Calculated properties

## triclinic CuSe6F2 (space group P-1, no. 2)
r2SCAN+rVV10 results
single-crystal elastic constant C45: 7.1 GPa
single-crystal elastic constant C46: -0.2 GPa
single-crystal elastic constant C56: 0.0 GPa

## monoclinic Nb2O3 (space group C2/c, no. 15)
r2SCAN results
single-crystal elastic constant C11: 347 GPa
single-crystal elastic constant C12: 144 GPa
single-crystal elastic constant C13: 178 GPa
single-crystal elastic constant C22: 451 GPa
single-crystal elastic constant C23: 188 GPa
single-crystal elastic constant C33: 301 GPa

## LaMg9Pd3 (space group C2/m)
r2SCAN results
single-crystal elastic constant C11: 121 GPa
single-crystal elastic constant C12: 28.4 GPa
single-crystal elastic constant C13: 37.4 GPa
single-crystal elastic constant C22: 87.3 GPa
single-crystal elastic constant C23: 52.7 GPa
single-crystal elastic constant C33: 95.0 GPa

## triclinic C11H12AgBrN2 (space group P-1, no. 2)
r2SCAN+rVV10 results
single-crystal elastic constant C45: 0.2 GPa
single-crystal elastic constant C46: -0.3 GPa
single-crystal elastic constant C56: 0.9 GPa

## Ca6Rh2N (space group P21/c)
r2SCAN results
single-crystal elastic constant C46: -1.0 GPa

## monoclinic Ba3Ge4Si2 (space group C2/m, no. 12)
r2SCAN results
single-crystal elastic constant C11: 66.0 GPa
single-crystal elastic constant C12: 32.3 GPa
single-crystal elastic constant C13: 23.5 GPa
single-crystal elastic constant C22: 107 GPa
single-crystal elastic constant C23: 22.4 GPa
single-crystal elastic constant C33: 73.5 GPa

## monoclinic C8H8CoN4O2S2 (space group P21/c, no. 14)
r2SCAN+rVV10 results
single-crystal elastic constant C11: 68.3 GPa
single-crystal elastic constant C12: 11.0 GPa
single-crystal elastic constant C13: 24.5 GPa
single-crystal elastic constant C22: 27.8 GPa
single-crystal elastic constant C23: 6.7 GPa
single-crystal elastic constant C33: 36.2 GPa

## monoclinic Pd2Ag4Au3 (space group C2/m, no. 12)
r2SCAN results
single-crystal elastic constant C11: 183 GPa
single-crystal elastic constant C12: 119 GPa
single-crystal elastic constant C13: 103 GPa
single-crystal elastic constant C22: 166 GPa
single-crystal elastic constant C23: 126 GPa
single-crystal elastic constant C33: 182 GPa

## LaOs2Si2 (space group I4/mmm)
r2SCAN results
single-crystal elastic constant C11: 281 GPa
single-crystal elastic constant C12: 110 GPa
single-crystal elastic constant C13: 81.9 GPa
single-crystal elastic constant C33: 183 GPa
single-crystal elastic constant C44: 86.9 GPa
single-crystal elastic constant C66: 116 GPa

## monoclinic Mn2FePd8 (space group C2/m, no. 12)
r2SCAN results
single-crystal elastic constant C46: 0.9 GPa

## orthorhombic LaRu2Al5 (space group Immm, no. 71)
r2SCAN results
single-crystal elastic constant C44: 48.5 GPa
single-crystal elastic constant C55: 30.1 GPa
single-crystal elastic constant C66: 65.8 GPa

## cubic La3Cu3Sb4 (space group I-43d, no. 220)
r2SCAN results
single-crystal elastic constant C11: 141 GPa
single-crystal elastic constant C12: 40.3 GPa
single-crystal elastic constant C44: 48.2 GPa

## tetragonal VPtAl2 (space group P4/mmm, no. 123)
r2SCAN results
single-crystal elastic constant C11: 266 GPa
single-crystal elastic constant C12: 97.1 GPa
single-crystal elastic constant C13: 137 GPa
single-crystal elastic constant C33: 178 GPa
single-crystal elastic constant C44: 124 GPa
single-crystal elastic constant C66: 101 GPa

## FeRhO4 (space group P21/c)
r2SCAN+U results
single-crystal elastic constant C46: -37.1 GPa

## monoclinic V3OF11 (space group Pc, no. 7)
r2SCAN+U+rVV10 results
single-crystal elastic constant C44: 60.4 GPa
single-crystal elastic constant C55: 15.7 GPa
single-crystal elastic constant C66: 16.2 GPa
single-crystal elastic constant C15: 0.5 GPa
single-crystal elastic constant C25: 3.3 GPa
single-crystal elastic constant C35: -8.3 GPa

## tetragonal Ba2MgPd3Sb4 (space group P-4m2, no. 115)
r2SCAN+rVV10 results
single-crystal elastic constant C11: 109 GPa
single-crystal elastic constant C12: 46.6 GPa
single-crystal elastic constant C13: 57.3 GPa
single-crystal elastic constant C33: 103 GPa
single-crystal elastic constant C44: 32.5 GPa
single-crystal elastic constant C66: 28.0 GPa

## orthorhombic Sc2Sn5 (space group Pmmn, no. 59)
r2SCAN results
single-crystal elastic constant C44: 39.3 GPa
single-crystal elastic constant C55: 33.7 GPa
single-crystal elastic constant C66: 60.4 GPa

## tetragonal Au2MnAl (space group P4/mmm, no. 123)
r2SCAN results
single-crystal elastic constant C11: 206 GPa
single-crystal elastic constant C12: 67.1 GPa
single-crystal elastic constant C13: 124 GPa
single-crystal elastic constant C33: 157 GPa
single-crystal elastic constant C44: 68.2 GPa
single-crystal elastic constant C66: 20.6 GPa

## orthorhombic MnFeGa (space group Pnma, no. 62)
r2SCAN results
single-crystal elastic constant C11: 211 GPa
single-crystal elastic constant C12: 106 GPa
single-crystal elastic constant C13: 58.0 GPa
single-crystal elastic constant C22: 249 GPa
single-crystal elastic constant C23: 51.5 GPa
single-crystal elastic constant C33: 243 GPa

## monoclinic Ag2Au3Ga (space group C2/c, no. 15)
r2SCAN results
single-crystal elastic constant C11: 138 GPa
single-crystal elastic constant C12: 103 GPa
single-crystal elastic constant C13: 110 GPa
single-crystal elastic constant C22: 166 GPa
single-crystal elastic constant C23: 107 GPa
single-crystal elastic constant C33: 141 GPa

## orthorhombic Ru2GaB (space group Cmcm, no. 63)
r2SCAN results
single-crystal elastic constant C44: 126 GPa
single-crystal elastic constant C55: 123 GPa
single-crystal elastic constant C66: 134 GPa

## monoclinic La2Si3O9 (space group C2/m, no. 12)
r2SCAN results
single-crystal elastic constant C46: 11.9 GPa

## tetragonal Pd9InSb2 (space group P4/mmm, no. 123)
r2SCAN results
single-crystal elastic constant C11: 221 GPa
single-crystal elastic constant C12: 129 GPa
single-crystal elastic constant C13: 135 GPa
single-crystal elastic constant C33: 216 GPa
single-crystal elastic constant C44: 65.0 GPa
single-crystal elastic constant C66: 56.1 GPa

## tetragonal BaIn4Sn2 (space group P42/mnm, no. 136)
r2SCAN results
single-crystal elastic constant C11: 37.6 GPa
single-crystal elastic constant C12: 35.7 GPa
single-crystal elastic constant C13: 38.5 GPa
single-crystal elastic constant C33: 48.5 GPa
single-crystal elastic constant C44: 15.1 GPa
single-crystal elastic constant C66: 14.7 GPa